Computed values

Within PBE0-D3(BJ) on r2SCAN+rVV10 geometries, one H2O molecule in SiO2 in non-crystalline form (at the migration bottleneck of one glass model, centred 2.11 Å from the nearest atom before gas insertion, tightest contact 1.79 Å from guest H to host O) (remark: the same calculation in r2SCAN+rVV10 missed its lab check on average over such films; a learned potential made the glass) is found to have a barrier to permeation (highest point of the easiest path through the glass, relative to the free gas) of 0.23 eV and a barrier to diffusion (highest point of the easiest path through the glass, relative to the lowest site) of 0.60 eV.
Within r2SCAN, the O_i–N_Si center in diamond cubic Si [Fd-3m] (q = 0, point group C1) is found to have a mean distance from O to 2 Si neighbours (for the defect's O, 64-site cell, one k-point) of 1.629 Å, a mean distance from N to 3 Si neighbours (for the defect's N, 64-site cell, one k-point) of 1.824 Å and a net spin moment of 1 μB.
Within r2SCAN-D4/SMD//B3LYP-D4, the cleavage of the Sn–O bond of the tin silicate cluster model Sn(OH)3-OSi(OH)3 by OH⁻ in water (3 additional explicit water molecules, 1 M etchant, hydrolysis) (remark: this method missed its lab check; the change with temperature is unreliable; rough, as its top isn't a saddle; the metal has fewer neighbors than in many solids, so may react far more easily than its film; the metal may hold too few waters; ωB97M-V's barriers on metals are below measured ones; forms with a further bridge, which can be much lower, were left out) is found to have a log10 of the Eyring rate per bond in s⁻¹ (80 °C, 1 mol/L of etchant) of 7.7.
Within r2SCAN ΔSCF on r2SCAN+rVV10 geometries, a C atom (bonded to H, O and 2 C) of intact adsorbed iPrOH on AlN(10-10) (clean surface) (adsorbate coverage of 1.08 per nm²) (remark: its lab check passed, but had no case like this; at best metastable, as a reacted form is lower) is found to have a core-level C 1s binding energy (from the vacuum level of the adsorbate-free surface, calibrated to one measured line) of 292.29 eV.
Within r2SCAN ΔSCF on HSE06 geometries, an N atom (bonded to 4 Ga at 1.94 to 1.99 Å; 1.3 Å into the Al0.25Ga0.75N from the interface at the metal face (0001) of Al0.25Ga0.75N) in a stack of SiO2 on the polar faces of Al0.25Ga0.75N (remark: atoms' shifts narrowly missed their lab check; one small model of the interface) is found to have a core-level N 1s binding-energy shift (relative to the mean line inside the Al0.25Ga0.75N) of -0.08 eV.
Within r2SCAN+rVV10, a single Ir adatom on the Cu(110) surface is found to have a distance to the nearest Cu atom (at the easiest hop's saddle) of 2.35 Å, a height above the clean surface's outermost atom (at the easiest hop's saddle) of 1.04 Å, a Bader charge (at the easiest hop's saddle) of -0.57 e and a magnitude of its Hirshfeld spin moment (at the easiest hop's saddle) of 0.00 μB.
Within LC-ωPBE-D3(BJ)/SMD//B3LYP-D4, the formation of CH4 and SiF(OH)3 from Si(OH)3(CH3) and HF in aqueous solution (solutes in molecular (undissociated) form, 1 M in pure water, implicit solvation only) (remark: checked against only a few measurements; the continuum hydrates HF too weakly) is found to have a Gibbs energy of reaction at 25 °C of -127.5 kJ/mol.
Si2Cl6 adsorbed on a free-standing hexagonal BN monolayer (undissociated, 0.74 molecules/nm²) was studied in ωB97M-V//r2SCAN+rVV10 (remark: not checked against measurements), where its adsorption energy (negative if bound) equals -0.57 eV.
Within RPA@PBEsol//r2SCAN+rVV10, H2S adsorbed at the bare (010) face of β-Ga2O3 (undissociated, 0.73 molecules/nm²) (remark: the surface is metastable, as it has a lower form; at best metastable, as a reacted form is lower in r2SCAN+rVV10) is found to have an adsorption energy (negative if bound) of -0.75 eV.
the aqueous oxidation of the In-As bond of InCl2(H2O)-AsH2 (a cluster model of InAs) by Br2 (3 further explicit waters, etchant at 1 mol/L, one-step oxidation) was studied in ωB97M-V/SMD//B3LYP-D4 (remark: this method missed its lab check; includes the metal's uptake of water; the metal may hold too few waters), where its electronic energy of the reactant complex relative to the separated reactants equals -50.5 kJ/mol and its electronic energy of the product complex relative to the separated reactants equals -261.9 kJ/mol.
A hydroxyl's O at interstitial H (charge +1) in amorphous In-Ga-Zn-O (In:Ga:Zn = 4:1:1) was studied in r2SCAN ΔSCF (remark: a learned potential made the glass; some sites aren't minima in HSE06; some sites include a lasting rearrangement of the glass), where its scatter (1σ) of the core-level O 1s binding-energy shift (over 16 sites) equals 0.41 eV.
a freestanding (111)-oriented monoclinic Hf0.5Zr0.5O2 (P21/c) thin film with a thickness of 5 cation layers (alternating Hf/Zr layers, coverage of 4 H2O per 49 Å² surface cell on each side) was studied in r2SCAN+rVV10 (remark: not checked against measurements; sensitive to the arrangement of H), where its mean bond length of O bound to 3 cations (at the face with the higher vacuum level) equals 2.11 Å, its mean Bader charge of O bound to 3 cations (at the face with the higher vacuum level) equals -1.31 e, its mean bond length of O bound to 4 cations (at the face with the higher vacuum level) equals 2.18 Å, its mean Bader charge of O bound to 4 cations (at the face with the higher vacuum level) equals -1.35 e, its mean bond length of OH bound to 1 cation (at the face with the higher vacuum level) equals 2.11 Å and its mean Bader charge of OH bound to 1 cation (at the face with the higher vacuum level) equals -0.69 e.